First-principles data

Compound & Symmetry & Method & Remark & Result \\
\hline
MnIr$_{2}$ & Cmcm & r2SCAN & - & largest atomic moment 3.45 μB; magnetisation 0.00 T; size of the spin polarisation at Fermi level 0.00 %; lead of parallel spins over the best other order -246 meV per magnetic atom \\
Li$_{3}$Ni$_{4}$CrO$_{8}$ & C2/m & r2SCAN+U & - & largest atomic moment 2.00 μB; magnetisation 0.42 T; size of the spin polarisation at Fermi level 100 %; lead of parallel spins over the best other order -24 meV per magnetic atom \\
Cu8V7WO32 & P1 & r2SCAN+U+rVV10 & the magnetic order is undecided & largest atomic moment 0.68 μB; magnetisation 0.02 T; lead of parallel spins over the best other order 0.0 meV per magnetic atom \\
VBe$_{8}$Si$_{7}$As$_{12}$P$_{4}$ & P1 & r2SCANh & - & largest atomic moment 1.26 μB; magnetisation 0.00 T; lead of parallel spins over the best other order -23 meV per magnetic atom \\
Sr$_{4}$LaFe$_{4}$CrO$_{15}$ & Cm & r2SCAN & - & largest atomic moment 3.30 μB; magnetisation 0.56 T; size of the spin polarisation at Fermi level 11 %; lead of parallel spins over the best other order -69 meV per magnetic atom \\
Gd$_{7}$LuMo$_{12}$O$_{48}$ & Cm & r2SCAN & the magnetic order is undecided & largest atomic moment 6.86 μB; magnetisation 0.07 T; lead of parallel spins over the best other order 0.0 meV per magnetic atom \\
MnPd$_{3}$Cu$_{4}$ & Immm & r2SCAN & - & largest atomic moment 4.12 μB; magnetisation 0.00 T; size of the spin polarisation at Fermi level 0.00 %; lead of parallel spins over the best other order -17 meV per magnetic atom \\
Mn$_{7}$C$_{3}$ & Pnma & r2SCAN & - & largest atomic moment 3.10 μB; magnetisation 0.00 T; size of the spin polarisation at Fermi level 0.00 % \\